Computed values

Q: What does DFT-PBEsol give for the band of the bend of CH bonded to two C and Hf (mixed with the C-C stretch of CH bonded to two C and Hf; the highest in wavenumber of 5 such; 2 modes per cell) at the reacting site before the step O-H* + O-Hf(C5H5)(NMe2)2* → (O)2Hf(C5H5)(NMe2)* + HNMe2 (earlier: HfCp(NMe2)3 binds at O-H and loses NMe2 as HNMe2) on amorphous SiO2 with 4.1 OH/nm² (cell area 1.5 nm²) (remark: not checked against measurements; one small patch, and a learned potential made the glass; rough, from few k-points)?
A: The infrared intensity (per cell, summed over both in-plane directions) is 6.5 km/mol.

Q: What does r2SCAN+rVV10 give for the etch step (*Si)2SiF2 + HF(g) → (*Si)SiF3 + *SiH (HF breaking the Si-Si back bond; once the site has reacted with 1 F2) on Si(100)-(2×1), with one F on each dimer atom (1.18 nm² cell) (remark: this method missed its lab check on barriers)?
A: The activation barrier (from the adsorbed state) is 1.38 eV, the transition-state energy (relative to the separated reactants) is 1.01 eV, the reverse barrier is 2.35 eV and the overall barrier (largest rise from any state to a later one) is 1.38 eV.